Compound & Space group & System & Method & Remark & Result \\
\hline
Fe$_{3}$Ir$_{8}$ intermetallic & - & film with its surfaces parallel to the (100) planes, around 8 Å thick, {510} surface in the parent cubic setting, substitutional Co on the outermost Ir sites & PBEsol & - & mean NN distance 2.519 angstrom; thickness between the outermost atoms 7.167 angstrom; distance from a substituted site to the nearest host atom in the film 2.438 angstrom \\
Mg$_{2}$SeI$_{2}$ & - & Te atom occupying a Se lattice site (Te$_\text{Se}$) in a sheet, substitution level 1/7 & PBEsol & - & substitution energy E$_{sub}$ 0.9 eV \\
ordered MgS$_{0.2}$Se$_{0.8}$ & I-4 & - & PBEsol & - & bulk elastic modulus 50 GPa \\
Na2AgP & Cmcm & neutral Ag interstitial, 32-atom cell, from the pure elements & HSE06 & doubtful: it includes the strain energy of another functional's geometry & E$_{f}$ 1.6 eV \\
ordered Al$_{1.5}$Ga$_{0.5}$SiO$_{5}$ & Cm & - & PBEsol & - & m$_{e}$* 0.44 mₑ \\
sodium yttrium scandium selenide (Na$_{2}$YScSe$_{4}$) & P2/m & - & DD-RSH-CAM & - & calculated widest DOS gap near the Fermi level E$_{F}$ 2.925 eV; calculated electronic gap between occupied and empty levels 2.925 eV \\
ordered TaPtSe$_{2.5}$Te$_{1.5}$ & P3m1 & neutral Li at an interstitial site (Li$_\text{i}$), 36 atoms/cell & HSE06+D3(BJ) & - & DOS within ~0.4 eV of E$_{F}$ 0.316 states/eV per atom \\
Ti$_{4}$VGa$_{3}$ intermetallic & I4/mcm & (101) surface plane, d$_{slab}$ = 11.0 Å & r2SCAN & doubtful & calculated band gap 0.0 eV \\
TaRuPt$_{2}$ intermetallic & P4/mmm & - & vdW-DF3-opt1 & - & DOS within ~0.4 eV of E$_{F}$ 0.538 states/eV per atom \\
BaLaBi & I4/mmm & - & MACE-MPA-0 (machine-learned potential) & - & min. optical phonon freq. at Γ (imag. as negative) 42.29 cm^-1 \\
Fe3AlSi2 & P4/mmm & (110) surface, 5.8 Å film & r2SCAN & doubtful & magnetic moment 0.7 μ_B/atom \\
zirconium tantalum carbide (ZrTaC$_{2}$) & P4/nmm & (100) surface plane, d$_{slab}$ = 9.6 Å & MS1 & doubtful & DOS within ~0.2 eV of E$_{F}$ 0.388 states/eV per atom \\